Computed values

Calculations on InIrBa (space group C2/m, no. 12) with r²SCAN yield a mean Bader charge on barium atoms of 1.21 e, a mean Bader charge on iridium atoms of -1.04 e and a mean Bader charge on indium atoms of -0.18 e. Calculations on Pd3NiSb8 (space group R-3, no. 148) with r²SCAN yield a mean Bader charge on nickel atoms of -0.25 e, a mean Bader charge on palladium atoms of -0.54 e and a mean Bader charge on antimony atoms of 0.23 e. With r²SCAN, we obtain for OsYbB4 (space group Pbam, no. 55) a mean Bader charge on ytterbium atoms of 1.55 e, a mean Bader charge on osmium atoms of -0.01 e and a mean Bader charge on boron atoms of -0.39 e. Calculations on Mo6NbHf (space group Amm2, no. 38) with r²SCAN yield a mean Bader charge on hafnium atoms of 1.12 e, a mean Bader charge on niobium atoms of 0.60 e and a mean Bader charge on molybdenum atoms of -0.29 e. Calculations on PaNiCaS4 (space group P21/m, no. 11) with r²SCAN yield a mean Bader charge on calcium atoms of 1.55 e, a mean Bader charge on nickel atoms of 0.38 e, a mean Bader charge on protactinium atoms of 2.24 e and a mean Bader charge on sulfur atoms of -1.04 e. With r²SCAN, we obtain for RuTl2RbF8 (space group P2/m, no. 10) a mean Bader charge on rubidium atoms of 0.92 e, a mean Bader charge on thallium atoms of 0.89 e, a mean Bader charge on ruthenium atoms of 2.50 e and a mean Bader charge on fluorine atoms of -0.65 e. Calculations on InRh3Mn2 (space group Cmmm, no. 65) with r²SCAN yield a mean Bader charge on manganese atoms of 0.83 e, a mean Bader charge on rhodium atoms of -0.77 e and a mean Bader charge on indium atoms of 0.65 e. Calculations on InCuHf2 (space group I4/mmm, no. 139) with r²SCAN yield a mean Bader charge on hafnium atoms of 0.69 e, a mean Bader charge on copper atoms of -0.76 e and a mean Bader charge on indium atoms of -0.62 e.